- low-density a-InGaZnO₄ (ρ = 5.53 g/cm³), O atom (neighbours Ga at 1.82 Å (which has 4 O), In at 2.13 Å (3 O), In at 2.20 Å (6 O); 2.95 Å from the defect) at an O vacancy holding one H (charge -1; as H on metal; the missing O was bonded to 2 In and 1 Zn; nearest metals Zn at 1.7 Å, In at 1.7 Å, In at 2.3 Å, Zn at 3.2 Å and In at 3.3 Å): r²SCAN ΔSCF (remark: not checked against measurements; a learned potential made the glass; metals trap two of the electrons, and in HSE06 such forms are almost never as stable as charge +1; without the cell's charged background, about 0.2 eV higher per unit of positive charge) core-level O 1s binding-energy shift (relative to its element's mean in the defect-free film) -0.36 eV